Computed values

At the r2SCAN ΔSCF level, a substitutional W impurity at the Hf site next to a substitutional Al impurity at the Zr site in hafnium zirconate in Pc (polar orthorhombic phase, Hf and Zr in alternate (001) planes, charge +1, atom: W with 7 O at 1.85 to 2.24 Å, part of the defect) (remark: such values missed their lab check, which had only other elements) shows a W 4f binding energy minus that of tungsten substituting for hafnium in charge state +2 of -0.30 eV, a W 4f BE shift due to initial-state effects, relative to the W-on-Hf defect at q = +2 of -0.33 eV and a W 4f XPS shift due to final-state effects (referenced to tungsten substituting for hafnium in the +2 charge state) of 0.03 eV.
At the PBEsol ΔSCF on r2SCAN geometries level, a W atom (bonded to 10 W at 2.57 to 3.20 Å and 2 Hf at 3.22 to 3.56 Å; 2.0 Å from the defect's centre; in the electrode's outer plane) at an O vacancy (1.9 Å into the monoclinic HfO2(010) from the electrode's outer plane) in a stack of sandwich of m-phase HfO2(010) between tungsten (110) slabs (oxygen content raised by 5.6 atoms per nm²) (remark: atoms' shifts narrowly missed their lab check; one small model of the interface) shows a defect-induced shift in the W 4f binding energy of the same atom of -0.41 eV, a contribution of initial-state effects to the tungsten 4f XPS shift compared with the same atom without the defect of -0.42 eV and a final-state component of the W 4f CLS vs. the same atom in the defect-free cell of 0.01 eV.